Calculated properties

Compound  Space group  System  Theory  Remark  Result
beta-Ga2O3  C2/m  F on O's site next to Li on Ga's site, charge +2, spin 3/2, on the Ga site with 4 O at a mean 1.84 Å and the O site with 4 Ga at a mean 2.01 Å, about Cs symmetry, nucleus: O with 1 Li at 1.88 Å and 2 Ga at 2.02 Å, with the most spin  r²SCAN on HSE06 geometries  the ground state is unsure  ¹⁷O quadrupolar coupling constant CQ -13.7 MHz; Voronoi atomic spin population ρ 0.871 electrons
GaAs (gallium arsenide)  -  Ag_Ga defect, charge -1, spin 1/2, about C1 symmetry, nucleus: As with 3 Ga at 2.42 to 2.44 Å and 1 Ag at 2.55 Å, with the most spin  DD-PBE0 on HSE06 geometries  sensitive to the k-mesh; the isotropic part lacks core polarization  ⁷⁵As isotropic hyperfine coupling constant a_iso 105 MHz; ⁷⁵As anisotropic hyperfine constant b (A∥ = a + 2b) 86.9 MHz
a-In–Ga–Zn–O with cation ratio In:Ga:Zn = 3:1:1  -  In atom (with a share of the trapped electrons; neighbours O at 2.14, 2.16, 2.24 and 2.30 Å; nearest metal In at 2.91 Å; 1.85 Å from the defect) at an O vacancy with one H 3.4 Å away (charge -1; as H on metal; the missing O was bonded to 2 In, 1 Ga and 1 Zn; the metals nearest to the vacant site are In at 1.9 Å, In at 1.9 Å, In at 2.5 Å, Zn at 2.5 Å and Ga at 3.3 Å)  r²SCAN ΔSCF  not checked against measurements; a learned potential made the glass; metals trap two of the electrons, and in HSE06 such forms are almost never as stable as charge +1; without the cell's charged background, about 0.2 eV higher per unit of positive charge  In 3d core-level binding energy shift relative to the In average in the defect-free film -0.26 eV
amorphous InGaO_x (In/Ga = 1/5)  -  O atom (bonded to 3 Ga at 1.95 to 2.00 Å), no defects, quench #4  r²SCAN with semicore states  such values missed their lab check; a learned potential made the glass  ¹⁷O quadrupole coupling constant (C_Q) 3.96 MHz
beta-silicon nitride  No. 176  C_N–Mg_Si pair, charge 0, spin 1/2, on the N site with 3 Si at a mean 1.73 Å, about C1 symmetry, nucleus: Si with 4 N at 1.63 to 1.99 Å, 2.9 Å from the atom with the most spin  DFT-HSE06  the isotropic part lacks core polarization  weakest principal silicon-29 hyperfine coupling -26.1 MHz; middle principal silicon-29 HFC value by magnitude -27.0 MHz; ²⁹Si A-tensor eigenvalue of greatest magnitude -38.7 MHz
orthorhombic ZrSi₂ (zirconium disilicide)  No. 63  He at a vacancy trap on the Si sublattice, most stable Si vacancy site, He with 4 Zr and 6 Si neighbors  DFT-r2SCAN  -  ħω_min of the three He normal modes (frozen host) 27 meV; He LVM energy (middle of 3 modes, fixed host) 49 meV; highest He vibrational frequency ħω in the rigid-lattice approximation 55 meV
amorphous phase of HfAl₂O₅  -  reaction Hf-O + HBr → Hf-Br + H-O of one molecule with one Hf-O bond, at one 2.11 Å bond picked for a low transition state, with the attacked Hf bonded to 7 O, and the leaving O to 3 Hf and 1 Al at angles of 93°, 105° and 150° to the bond, in the product  r²SCAN+rVV10  a learned potential made the glass; other bonds change too; the molecule falls apart with no barrier; the attacked bond doesn't fully break  q_Bader(attacked Hf) 2.60 e; net Bader charge on the departing O -1.34 e; q_Bader(Br of the molecule) -0.61 e; QTAIM charge of the transferred H atom 0.60 e
reaction AlH* → Al* + H* on Al/Cu-terminated θ-CuAl2(101)  -  -  rev-vdW-DF2  this method missed its lab check  Ea from the adsorbed reactant 0.28 eV
clean AlN(10-10) surface  -  surface Al atom (bonded to 4 N; level with the adsorbate-free surface's top heavy atom) beside reacted F2 (split into 2 × F (on Al)), coverage = 1.08/nm2  PBEsol ΔSCF on r²SCAN+rVV10 geometries  its lab check passed, but had no case like this; other products may be lower  binding energy offset of the aluminum 2p3/2 photoemission peak from the substrate's own peak 0.31 eV
amorphous Al2O3 on amorphous InGaZn4O7  -  O atom (bonded to 3 Al at 1.80 to 1.83 Å; 4.6 Å from the defect's centre; 0.2 Å into the amorphous Al2O3 from the interface) at an O vacancy (charge 0; 2.2 Å into the amorphous InGaZn4O7 from the interface) in a stack  PBEsol ΔSCF on HSE06 geometries  atoms' shifts narrowly missed their lab check; one small model of the interface  O 1s chemical shift relative to the same atom in the absence of the defect -0.03 eV; initial-state contribution to the O 1s core-level shift relative to the same atom without the defect -0.04 eV; final-state component of the O 1s CLS vs. the same atom in the defect-free cell 0.01 eV
hydroxylated (111)-oriented slab of bixbyite In₂O₃ with 3.4 bridged OH groups per nm²  -  N atom (in H3N2; bonded to H and N, and to 2 In of the surface) of the adsorbed product of the step OH* + N2H4 → NHNH2* + H2O, coverage = 0.56/nm2  PBEsol ΔSCF on r²SCAN+rVV10 geometries  the product may have lower forms  N 1s binding energy (referenced to the vacuum level of the adsorbate-free surface, calibrated to one measured line) 403.40 eV
orthorhombic PtSi (platinum silicide)  No. 62  C at a vacancy of Pt near Pt on Si's site  r²SCAN + defect scattering theory  not checked against measurements; the crystal distorts easily, so it may depend on the cell; may depend on the cell's size  isotropic average of the dilute-limit defect resistivity per at.% 63.0 μΩ cm per at.%
amorphous InGaO_x (In/Ga = 2/1)  -  O atom (neighbours Ga at 1.81 Å (which has 4 O), In at 2.05 Å (6 O), In at 2.08 Å (6 O); 3.52 Å from the defect) at an O vacancy (charge +2; the missing O was bonded to 2 In and 1 Ga; nearest metals Ga at 1.9 Å, In at 2.5 Å, In at 2.8 Å, In at 3.2 Å and In at 3.6 Å)  r²SCAN with half a core hole  such values missed their lab check; a learned potential made the glass; includes a lasting rearrangement of the glass  O K-edge XANES onset shift (same atom, with defect minus without) -0.37 eV; shift in the center of gravity of the O K-edge absorption relative to the same atom without the defect 0.40 eV
aqueous complexation reaction [Ce(H₂O)₈]³⁺ + CHO₂⁻ = [Ce(CHO₂)(H₂O)₇]²⁺ + H₂O  -  ligand, in any protonation state: formate  r²SCAN-D4/SMD//B3LYP-D4 with no outer waters  the same calculation in ωB97M-V/SMD missed its lab check; the method's mean absolute error on like measurements is 10.1 log units; Ce's f orbital was held fixed, which can move it by several kJ/mol  log K for binding at 25 °C 6.8
α-Al2O3  R-3c  Bi on Al's site, net spin 1 μB at charge -1 and 0 μB at charge -2  DFT-HSE06  such values missed their lab check  ΔE_rel at q = -1, initial geometry q = -2 1.56 eV; Huang-Rhys parameter for charge state -1, from the relaxed geometry of charge state -2 36; accepting-mode phonon energy ħΩ for charge state -1, along the -1/-2 configuration coordinate 36 meV; ΔE_rel at q = -2, initial geometry q = -1 1.45 eV; Huang-Rhys parameter for charge state -2, from the relaxed geometry of charge state -1 32; accepting-mode phonon energy ħΩ for charge state -2, along the -1/-2 configuration coordinate 37 meV
Si replacing Ir at the coincidence interface of IrAl(110) with O-terminated α-quartz SiO₂(0001)  -  lowest-energy site, one solute atom per 1.27 nm², 10:6 surface unit cell match, twist angle 0°, SiO₂ strain 1.4% and -0.6%  DFT-r2SCAN  an idealized interface, with no sites tried inside the SiO2; the partner has distorted; the host has moments that may be an artifact  minimum Si-Ir distance from the solute 2.50 angstrom; minimum Si-Al distance from the solute 2.94 angstrom; Bader charge of the Si solute 0.84 e; Voronoi volume VV of solute Si 16.9 Å³